First-principles data

With r2SCAN on r2SCAN+rVV10 geometries, we obtain for intact adsorbed acetone on amorphous Si₂N₂O with surface densities of 1.7 NH₂, 3.4 OH and 3.4 NH per nm² (coverage = 0.85/nm2) (remark: one small patch, and a learned potential made the glass; the surface is metastable, as it has a lower form) a ΔE_vac (adsorbate-covered minus adsorbate-free surface) of -0.40 eV.

With r2SCAN on r2SCAN+rVV10 geometries, we obtain for reacted HF (split into F (on Hf) and H (on N)) on aminated monoclinic HfO2(001), with 3.8 bridging NH2 and 3.8 bridging OH per nm² (coverage 0.95 per nm²) (remark: the surface is metastable, as it has a lower form; other products may be lower) a ΔE_vac (adsorbate-covered minus adsorbate-free surface) of -0.36 eV.

Calculations on reacted Si2Cl6 (split into Cl4Si2 (on Cu and O) and 2 × Cl (on Cu)) on bare Cu2O(111) (coverage 0.81 per nm²) with r2SCAN on r2SCAN+rVV10 geometries (remark: another termination may be more stable; the surface is metastable, as it has a lower form; other products may be lower) yield a ΔE_vac (adsorbate-covered minus adsorbate-free surface) of 0.30 eV.

With r2SCAN on r2SCAN+rVV10 geometries, we obtain for reacted WF6 (split into F5W (on Al and O) and F (on Al)) on bare amorphous Al2O3 (coverage 0.90 per nm²) (remark: one small patch, and a learned potential made the glass; other products may be lower) a ΔE_vac (adsorbate-covered minus adsorbate-free surface) of 0.28 eV.